Relaxed structures from a DFT study of Os on Al's site in AlN (P63mc)

They can include metastable forms, forms that only their symmetry keeps from distorting, and reference structures, such as a clean host or a free molecule. Many lattices were held, and may come from another functional. Learned potentials proposed many of the starting structures, and made any amorphous part.

A supercell with the defect (79 Al, 80 N and 1 Os atoms, charge -2, net moment 3 μB), relaxed in HSE06:
160
Lattice="-12.4285 0 0 6.2142 -5.3817 9.9579 -1.5536 13.4542 0" pbc="T T T"
Al -12.412 1.784 0.02
Al -9.322 1.788 0.001
Al -6.23 1.782 0.018
Al -10.873 4.49 0.01
Al -7.771 4.485 0.008
Al -12.426 7.193 0.016
Al -9.322 7.19 0.013
Al -6.218 7.18 0.005
Al -3.105 7.183 0.005
Al -7.776 9.87 -0.001
Al -4.661 9.869 0.004
Al -1.546 9.87 0
Al -6.226 12.544 0.018
Al -3.095 12.544 0.019
N -11.016 -0.812 1.807
N -7.623 -0.812 1.804
N -10.875 9.695 1.802
N -4.649 -0.916 1.912
N -1.564 -0.914 1.913
N -9.322 1.807 1.897
N -6.214 1.809 1.913
N -3.107 1.787 1.889
N 0.002 1.812 1.915
N -10.872 4.496 1.908
N -7.766 4.487 1.907
N -4.656 4.486 1.884
N -1.561 4.483 1.886
N -9.304 7.168 1.908
N -6.213 7.175 1.904
N -3.11 7.178 1.903
N -0.014 7.167 1.911
N -7.759 9.858 1.895
N -4.661 9.858 1.904
N -1.562 9.86 1.895
Al -10.857 0.869 2.501
Al -7.786 0.869 2.499
Al -4.669 0.884 2.476
Al -1.543 0.887 2.478
Al -9.323 3.585 2.49
Al -6.209 3.588 2.479
Al -3.107 3.579 2.469
Al -0.002 3.594 2.48
Al -10.873 6.298 2.488
Al -7.768 6.279 2.491
Al -4.659 6.276 2.476
Al -1.556 6.275 2.478
Al -9.338 9 2.499
Al -6.22 8.973 2.489
Al -3.101 8.974 2.489
Al 0.017 8.999 2.498
Al -7.804 11.658 2.5
Al -4.66 11.657 2.495
Al -1.516 11.659 2.5
Os -10.871 11.656 2.827
N -6.195 -1.793 4.411
N -3.107 -1.795 4.396
N -0.019 -1.792 4.411
N -7.757 0.914 4.41
N -4.657 0.896 4.386
N -1.556 0.898 4.389
N 1.542 0.915 4.413
N -9.322 3.585 4.392
N -6.208 3.594 4.382
N -3.109 3.585 4.376
N -0.004 3.596 4.386
N -7.763 6.271 4.39
N -4.66 6.28 4.378
N -1.56 6.272 4.382
N 1.555 6.274 4.392
N -9.312 8.947 4.408
N -0.009 8.948 4.408
N -6.216 8.97 4.39
N -3.105 8.972 4.39
N -9.322 -1.797 4.931
Al -7.748 -0.886 5.008
Al -4.656 -0.897 4.984
Al -1.558 -0.897 4.983
Al 1.534 -0.886 5.008
Al -9.321 1.783 4.988
Al -6.207 1.798 4.974
Al -3.108 1.791 4.968
Al -0.006 1.802 4.978
Al -7.766 4.478 4.969
Al -4.658 4.487 4.965
Al -1.557 4.483 4.966
Al 1.553 4.483 4.976
Al -9.318 7.167 4.982
Al -6.215 7.177 4.969
Al -3.106 7.179 4.966
Al -0.004 7.167 4.977
Al 1.554 9.839 5.01
Al -7.779 9.871 4.986
Al -4.661 9.868 4.973
Al -1.542 9.872 4.985
N 3.107 -3.662 6.941
N -6.216 -3.589 6.887
N -3.107 -3.585 6.868
N 0.002 -3.589 6.886
N -7.708 -0.863 6.939
N -4.649 -0.893 6.888
N -1.565 -0.894 6.888
N 1.495 -0.863 6.94
N -6.202 1.803 6.875
N -3.108 1.792 6.869
N -0.011 1.808 6.884
N 3.108 1.795 6.893
N -7.768 4.478 6.863
N -4.657 4.486 6.859
N -1.555 4.481 6.86
N 1.553 4.483 6.879
N -9.317 7.159 6.88
N -6.214 7.175 6.864
N -3.106 7.177 6.861
N -0.004 7.158 6.877
Al 3.108 -1.797 7.335
Al -6.2 -1.794 7.489
Al -3.108 -1.795 7.474
Al -0.014 -1.794 7.488
Al -7.754 0.91 7.486
Al -4.659 0.9 7.473
Al -1.557 0.899 7.471
Al 1.543 0.909 7.485
Al -6.212 3.591 7.456
Al -3.105 3.586 7.454
Al -0.005 3.595 7.468
Al 3.109 3.589 7.469
Al -7.765 6.269 7.459
Al -4.659 6.28 7.454
Al -1.557 6.271 7.457
Al 1.553 6.278 7.474
Al -0.007 8.95 7.49
Al -6.213 8.972 7.459
Al -3.108 8.972 7.458
Al 3.115 8.95 7.492
N -4.654 -4.475 9.341
N -1.562 -4.475 9.34
N 3.107 -1.799 9.324
N -6.224 3.587 9.338
N -3.095 3.584 9.335
N -7.773 6.267 9.34
N -4.66 6.278 9.334
N -1.549 6.266 9.339
N 1.538 -4.498 9.389
N 4.677 -4.498 9.39
N -6.201 -1.8 9.387
N -3.108 -1.79 9.373
N -0.013 -1.801 9.386
N -4.66 0.905 9.375
N -1.555 0.899 9.372
N 1.552 0.91 9.384
N 4.663 0.911 9.384
N 0 3.59 9.368
N 3.105 3.593 9.368
N 1.553 6.278 9.372
Al 3.107 -3.587 9.932
Al 1.562 -0.906 9.926
Al 4.653 -0.904 9.928
Al -4.66 4.485 9.943
Al -6.213 7.175 9.946
Al -3.108 7.175 9.944

A supercell with the defect (79 Al, 80 N and 1 Os atoms, charge -2, net moment 1 μB), relaxed in HSE06:
160
Lattice="-12.4285 0 0 6.2142 -5.3817 9.9579 -1.5536 13.4542 0" pbc="T T T"
Al -12.409 1.778 0.018
Al -9.321 1.784 0.002
Al -6.233 1.777 0.019
Al -10.872 4.489 0.01
Al -7.772 4.484 0.009
Al -12.423 7.196 0.017
Al -9.324 7.192 0.011
Al -6.219 7.181 0.005
Al -3.104 7.183 0.005
Al -7.779 9.871 0.001
Al -4.661 9.868 0.004
Al -1.543 9.87 0.001
Al -6.228 12.543 0.016
Al -3.09 12.543 0.017
N -10.932 -0.864 1.802
N -7.677 -0.839 1.802
N -10.88 9.757 1.799
N -4.655 -0.916 1.911
N -1.543 -0.917 1.913
N -9.319 1.804 1.899
N -6.222 1.797 1.914
N -3.104 1.783 1.887
N 0.017 1.79 1.915
N -10.871 4.494 1.908
N -7.769 4.488 1.906
N -4.656 4.482 1.883
N -1.555 4.478 1.883
N -9.312 7.178 1.907
N -6.216 7.176 1.903
N -3.109 7.176 1.903
N -0.008 7.177 1.911
N -7.766 9.863 1.897
N -4.661 9.859 1.903
N -1.559 9.858 1.896
Al -10.835 0.843 2.501
Al -7.797 0.847 2.504
Al -4.67 0.884 2.475
Al -1.539 0.884 2.478
Al -9.322 3.582 2.49
Al -6.213 3.583 2.476
Al -3.105 3.577 2.466
Al 0.004 3.582 2.478
Al -10.875 6.297 2.488
Al -7.773 6.284 2.488
Al -4.66 6.275 2.472
Al -1.55 6.275 2.475
Al -9.354 9.015 2.493
Al -6.224 8.976 2.488
Al -3.1 8.974 2.487
Al 0.029 9.018 2.502
Al -7.822 11.664 2.494
Al -4.655 11.658 2.491
Al -1.487 11.652 2.499
Os -10.899 11.674 2.989
N -6.195 -1.789 4.408
N -3.108 -1.794 4.392
N -0.024 -1.791 4.413
N -7.75 0.93 4.417
N -4.656 0.898 4.385
N -1.556 0.899 4.389
N 1.538 0.919 4.417
N -9.323 3.586 4.393
N -6.206 3.598 4.379
N -3.108 3.584 4.372
N -0.004 3.595 4.383
N -7.765 6.271 4.386
N -4.661 6.281 4.374
N -1.561 6.267 4.378
N 1.553 6.272 4.393
N -9.317 8.945 4.406
N -0.02 8.934 4.414
N -6.219 8.973 4.388
N -3.108 8.973 4.388
N -9.32 -1.797 4.982
Al -7.735 -0.864 5.014
Al -4.654 -0.896 4.981
Al -1.564 -0.896 4.982
Al 1.509 -0.872 5.03
Al -9.32 1.786 4.99
Al -6.201 1.806 4.975
Al -3.108 1.791 4.967
Al -0.009 1.805 4.979
Al -7.766 4.478 4.966
Al -4.657 4.488 4.958
Al -1.558 4.481 4.963
Al 1.553 4.481 4.976
Al -9.319 7.164 4.979
Al -6.217 7.178 4.963
Al -3.105 7.178 4.959
Al -0.008 7.157 4.979
Al 1.541 9.817 5.014
Al -7.782 9.873 4.981
Al -4.663 9.869 4.97
Al -1.547 9.869 4.984
N 3.107 -3.671 6.944
N -6.217 -3.59 6.884
N -3.108 -3.585 6.865
N 0.002 -3.589 6.886
N -7.702 -0.86 6.944
N -4.648 -0.894 6.887
N -1.565 -0.895 6.888
N 1.491 -0.862 6.947
N -6.199 1.805 6.876
N -3.107 1.791 6.868
N -0.011 1.807 6.885
N 3.108 1.795 6.896
N -7.767 4.477 6.861
N -4.656 4.484 6.851
N -1.556 4.48 6.858
N 1.552 4.481 6.879
N -9.316 7.156 6.879
N -6.215 7.174 6.857
N -3.103 7.177 6.853
N -0.005 7.154 6.879
Al 3.111 -1.8 7.325
Al -4.657 6.279 7.439
Al -6.197 -1.795 7.49
Al -3.108 -1.796 7.474
Al -0.017 -1.797 7.493
Al -7.751 0.913 7.489
Al -4.658 0.9 7.473
Al -1.557 0.899 7.472
Al 1.543 0.913 7.49
Al -6.21 3.593 7.455
Al -3.106 3.586 7.452
Al -0.007 3.595 7.47
Al 3.11 3.59 7.47
Al -7.764 6.269 7.456
Al -1.558 6.27 7.457
Al 1.554 6.276 7.475
Al -0.01 8.946 7.491
Al 3.116 8.947 7.491
Al -6.213 8.97 7.455
Al -3.109 8.97 7.455
N -4.652 -4.481 9.339
N -1.562 -4.478 9.337
N 3.109 -1.8 9.32
N -6.222 3.589 9.335
N -3.098 3.585 9.335
N -7.768 6.268 9.34
N -4.656 6.275 9.308
N -1.55 6.267 9.339
N 1.538 -4.499 9.389
N 4.678 -4.499 9.389
N -6.199 -1.804 9.389
N -3.108 -1.793 9.374
N -0.014 -1.804 9.389
N -4.66 0.903 9.374
N -1.556 0.899 9.373
N 1.552 0.91 9.387
N 4.666 0.911 9.387
N -0.001 3.592 9.37
N 3.106 3.593 9.369
N 1.555 6.279 9.374
Al 3.108 -3.588 9.929
Al 1.564 -0.909 9.925
Al 4.654 -0.906 9.926
Al -4.661 4.496 9.939
Al -6.196 7.164 9.932
Al -3.118 7.17 9.941
